| Formula | Space group | Method | Formation enthalpy [eV/atom] |
|---|---|---|---|
| orthorhombic Pr3NiSn2 | Pnma | r2SCAN meta-GGA | -0.7 |